Computed values

compound, space group, case, method, remark, calculated E_gap [eV]
BInP2, "R3m, No. 160", "under biaxial strain of +2.4% in the (0001) plane, other dimensions fixed", DFT-PBEsol, doubtful: the gap is so narrow that the bands may be crossed or inverted, 0.08
MoSeTe, -, "sheet, in-plane εxx = εyy = -2.4%", DFT-PBEsol, -, 1.30